Computed values

We ran r2SCAN on r2SCAN+rVV10 geometries on 2H-MoS2 (P63/mmc) with Nb on 4.17% of the Mo sites (7.7×10²⁰ cm⁻³) (bulk layered crystal, periodic array of neutral dopants, at the undoped r2SCAN+rVV10 lattice, no spin-orbit coupling) (remark: not checked against measurements) and found that its Fermi level below the valence band edge (undoped host with as many holes in jellium) is 0.380 eV.
When Be-substituted GaN (P63mc, Ga-site dopant fraction 2.08%, dopant density 9.2×10²⁰ cm⁻³) (without spin-orbit coupling, periodic arrangement of neutral dopant atoms, undoped bulk r2SCAN cell dimensions) is calculated with LAK on r2SCAN geometries (remark: not checked against measurements), the Fermi level below the valence band edge (undoped host with as many holes in jellium) is 0.133 eV.
When F-43m GaAs with [Mg_Ga] = 1.4×10²¹ cm⁻³ (6.25% of Ga sites) (without spin-orbit coupling, periodic arrangement of neutral dopant atoms, undoped bulk r2SCAN cell dimensions) is calculated with TASK on r2SCAN geometries (remark: not checked against measurements), the Fermi level below the valence band edge is 0.324 eV and the Fermi level below the conduction band edge is 1.965 eV.
We ran TASK on r2SCAN geometries on InP (F-43m) at a substitutional Ge doping level of 6.1×10²⁰ cm⁻³ (P-site dopant fraction x = 3.12%) (ordered doping with neutral centers, lattice parameters constrained to undoped r2SCAN+rVV10 values, excluding spin-orbit coupling) (remark: not checked against measurements) and found that its Fermi level below the valence band edge (undoped host with as many holes in rigid bands) is 0.183 eV and its density of states at the Fermi level (undoped host with as many holes in rigid bands) is 5.1e+21 per eV per cm³.
When F-43m GaAs with [Si_As] = 1.4×10²¹ cm⁻³ (6.25% of As sites) (without spin-orbit coupling, periodic arrangement of neutral dopant atoms, undoped bulk r2SCAN cell dimensions) is calculated with TASK on r2SCAN geometries (remark: not checked against measurements), the Fermi level below the valence band edge (undoped host with as many holes in rigid bands) is 0.364 eV and the density of states at the Fermi level (undoped host with as many holes in rigid bands) is 6.1e+21 per eV per cm³.
When Si₃Ge in the P-4m2 structure with 1.56% substitution of Ge by In (1.9×10²⁰ cm⁻³) (ordered alloy, periodically repeated neutral dopants, lattice constants fixed at the undoped r2SCAN values, no SOC) is calculated with TASK on r2SCAN geometries (remark: not checked against measurements), the Fermi level below the valence band edge (undoped host with as many holes in rigid bands) is 0.138 eV and the density of states at the Fermi level (undoped host with as many holes in rigid bands) is 2.3e+21 per eV per cm³.
We ran r²SCAN on Ga-doped Si (Fd-3m, 3.9×10²⁰ cm⁻³, 0.781 at.% substitutional Ga) (without spin-orbit coupling, periodic arrangement of neutral dopant atoms, undoped bulk r2SCAN cell dimensions) (remark: not checked against measurements) and found that its Fermi level below the valence band edge (undoped host with as many holes in rigid bands) is 0.164 eV and its density of states at the Fermi level (undoped host with as many holes in rigid bands) is 3.6e+21 per eV per cm³.
We ran r²SCAN on B-doped Si (Fd-3m, 7.7×10²⁰ cm⁻³, 1.56 at.% substitutional B) (without spin-orbit coupling, periodic arrangement of neutral dopant atoms, undoped bulk r2SCAN cell dimensions) (remark: not checked against measurements) and found that its Fermi level below the valence band edge is 0.255 eV and its Fermi level below the conduction band edge is 1.021 eV.
We ran HSE06 on r2SCAN geometries on GaAs (F-43m) at a substitutional Cd doping level of 8.1×10²⁰ cm⁻³ (Ga-site dopant fraction x = 3.7%) (without spin-orbit coupling, periodic arrangement of neutral dopant atoms, undoped bulk r2SCAN cell dimensions) (remark: not checked against measurements) and found that its Fermi level below the valence band edge is 0.257 eV and its Fermi level below the conduction band edge is 1.448 eV.
When heavily aluminum-doped 3C-SiC (F-43m, doping concentration 1.8×10²¹ cm⁻³, 3.7% Si-site substitution) (without spin-orbit coupling, periodic arrangement of neutral dopant atoms, undoped bulk r2SCAN cell dimensions) is calculated with r²SCAN (remark: not checked against measurements), the Fermi level below the valence band edge is 0.169 eV and the Fermi level below the conduction band edge is 1.844 eV.
When 2H-MoS2 (P63/mmc) with As on 2.08% of the S sites (7.7×10²⁰ cm⁻³) (bulk layered crystal, periodic array of neutral dopants, at the undoped r2SCAN+rVV10 lattice, no spin-orbit coupling) is calculated with LAK on r2SCAN+rVV10 geometries (remark: not checked against measurements), the Fermi level below the valence band edge (undoped host with as many holes in rigid bands) is 0.386 eV and the density of states at the Fermi level (undoped host with as many holes in rigid bands) is 3.3e+21 per eV per cm³.
When 2H-WS₂ (P63/mmc) with a substitutional As_S density of 5.7×10²⁰ cm⁻³ (1.56% of the S sublattice) (bulk layered host at its undoped r2SCAN+rVV10 lattice constants, regularly spaced neutral dopants, without spin-orbit effects) is calculated with r2SCAN on r2SCAN+rVV10 geometries (remark: not checked against measurements), the Fermi level below the valence band edge (undoped host with as many holes in rigid bands) is 0.357 eV and the density of states at the Fermi level (undoped host with as many holes in rigid bands) is 2.6e+21 per eV per cm³.
We ran TASK on r2SCAN+rVV10 geometries on 2H-WSe₂ (P63/mmc) with a substitutional Ta_W density of 5.0×10²⁰ cm⁻³ (3.12% of the W sublattice) (bulk layered host at its undoped r2SCAN+rVV10 lattice constants, regularly spaced neutral dopants, without spin-orbit effects) (remark: not checked against measurements; the sampled k-points may miss some valleys) and found that its Fermi level below the valence band edge is 0.230 eV and its Fermi level below the conduction band edge is 1.585 eV.
When 2H-WS2 (P63/mmc) with As on 1% of the S sites (3.7×10²⁰ cm⁻³) (bulk layered crystal, periodic array of neutral dopants, at the undoped r2SCAN+rVV10 lattice, no spin-orbit coupling) is calculated with r2SCAN on r2SCAN+rVV10 geometries (remark: not checked against measurements), the Fermi level below the valence band edge (undoped host with as many holes in jellium) is 0.268 eV.
When InP (F-43m) at a substitutional Si doping level of 6.1×10²⁰ cm⁻³ (P-site dopant fraction x = 3.12%) (ordered doping with neutral centers, lattice parameters constrained to undoped r2SCAN+rVV10 values, excluding spin-orbit coupling) is calculated with LAK on r2SCAN geometries (remark: not checked against measurements), the Fermi level below the valence band edge is 0.141 eV and the Fermi level below the conduction band edge is 1.667 eV.
When GaN (P63mc) with Mg on 2.08% of the Ga sites (9.2×10²⁰ cm⁻³) (periodic array of neutral dopants, at the undoped r2SCAN lattice, no spin-orbit coupling) is calculated with TASK on r2SCAN geometries (remark: not checked against measurements), the Fermi level below the valence band edge (undoped host with as many holes in jellium) is 0.136 eV.